First-principles data

amorphous In-Zn mixed oxide with a molar In-to-Zn ratio of 2:1, O atom (neighbours Zn at 1.97 Å (which has 3 O), In at 2.15 Å (6 O), In at 2.15 Å (6 O), In at 2.31 Å (6 O); 2.7 Å from the defect) at interstitial H (charge -1; as H on metal; nearest metals Zn at 1.7 Å, In at 2.1 Å, In at 2.2 Å, In at 3.0 Å and In at 3.0 Å) by LAK ΔSCF on r2SCAN geometries (remark: not checked against measurements; a learned potential made the glass; usually not the lowest form at this charge; without the cell's charged background, about 0.2 eV higher per unit of positive charge) => core-level O 1s binding-energy shift (relative to its element's mean in the defect-free film) -0.12 eV
monoclinic HfO2 (P21/c), C on O's site next to Sn on Hf's site, on the O site with 3 Hf neighbours at a mean 2.08 Å, net spin 2 μB at charge 0 and 1 μB at charge -1, in a metastable form at charge -1 by DD-r2SCAN (remark: one charge is never the lowest (negative U); the spin is unsure; such values missed their lab check) => emission width at 0 K (electron capture at charge 0) 0.53 eV
reaction Al(C2H5)(Cp)* → Al(Cp)* + C2H5* on Al-terminated NiAl(100) by RPBE//rev-vdW-DF2 (remark: this method puts whole depositions too far uphill; an adsorbate's ring lies on the surface, and has nearly left its metal) => reaction energy (each species adsorbed separately) -0.26 eV
otherwise H-terminated Si(111), reaction F* + H* → HF(g) (recombinative desorption) at two neighbouring top atoms (Si-F and Si-H), 1.15 nm² slab cell by r2SCAN+rVV10 => zero-point correction to the reaction energy (to the separated products) -0.04 eV
α-quartz germanium(IV) oxide (P3_121), fluorine–hafnium complex (FO–HfGe), charge 0, spin 1/2, about C1 symmetry, nucleus: O with 1 Ge at 1.73 Å and 1 Hf at 1.93 Å, 3.39 Å from the atom with the most spin by r2SCAN on HSE06 geometries (remark: this charge is never the stable one; in a test radical the isotropic part was over 25% off the all-electron value) => isotropic ¹⁷O hyperfine coupling a -21.1 MHz, axial ¹⁷O hyperfine coupling b (A∥ = a + 2b) -1.90 MHz
elementary step *CH3OH → *CH2OH + *H on Ru(0001) in the presence of 1.9 adsorbed MeCp per nm², simulation cell of 1.59 nm² in the surface plane by r2SCAN+rVV10//rev-vdW-DF2 (remark: the same calculation in rev-vdW-DF2 missed its lab check on clean surfaces' barriers) => activation barrier from the adsorbed reactant 0.62 eV, reverse activation barrier from the separately adsorbed products 1.08 eV
otherwise hydrogen-covered 4H-SiC(0001), reaction PH3(g) → PH2* + H* (dissociative adsorption) at two neighbouring top atoms (bare Si and bare Si), 0.98 nm² slab cell by transition-state theory on HSE06-D3(BJ)//r2SCAN+rVV10 (remark: r2SCAN+rVV10 missed its lab check on barriers; a spin crossing wasn't calculated) => log10 of the rate constant of crossing the barrier in s⁻¹ (from the adsorbed state, 1600 °C) 12.7
V_Si on the Si-terminated (001) surface of MnP-type PdSi, without reconstruction, thermodynamically most stable termination by r2SCAN meta-GGA (remark: not checked against measurements; its lowest form is 2 × Si vacancy plus Si adatom; a lower path may exist; a lower form of the defect may exist; may depend on the cell's size; may not be converged with the cell's size; this ideal face wouldn't be stable in equilibrium) => Vineyard attempt frequency (across [010]) 76 THz, magnitude of the saddle's imaginary frequency (across [010]) 3.1 THz
polar orthorhombic (Pca21) HfO2 with Ti on 12.5% of the cation sites, polar-phase (111) in-plane lattice, ε_∥ = +2%, this phase in its lowest-energy epitaxial orientation, single quasirandom Hf28Ti4O64 supercell by r2SCAN+rVV10 (remark: not checked against measurements) => energy relative to the polar Pca21 film 0.0 meV per formula unit
c-BN:Si (F-43m) with Si_N on 6.25% of N sites, 5.3×10²¹ cm⁻³, neutral impurities periodically arranged on sites of -43m symmetry, undoped crystal's r2SCAN cell dimensions, no spin-orbit interaction by LAK on r2SCAN geometries (remark: not checked against measurements; another form is close in energy, and other methods may prefer it; its carriers are neither clearly free nor bound) => magnetic moment per dopant 0.99 μB, magnetic moment on Si 0.22 μB, magnetic moment on Si's neighbors 0.27 μB
the reaction SiHCl3* → SiHCl2* + Cl* on Si-terminated IrSi(011) (axes b < a < c) precovered with 7.6 Si per nm², 1.57 nm² cell by r2SCAN+rVV10//rev-vdW-DF2 (remark: the same calculation in rev-vdW-DF2 missed its lab check on clean surfaces' barriers; the surface itself rearranges; a pose with a barely broken bond is lower; an adsorbed state may be short-lived; the saddle is mainly another motion than the bond's breaking) => reverse activation barrier from the separately adsorbed products 1.60 eV
TS for ligand exchange between Si(OCH3)4 and SiH3N(CH3)2 in the gas phase giving Si(N(CH3)2)(OCH3)3 + SiH3OCH3, singlet channel, step 2 out of 2 by ωB97X-D3(BJ) => magnitude of the imaginary frequency 136 cm-1, total Hirshfeld charge on the first reactant's atoms -0.07 e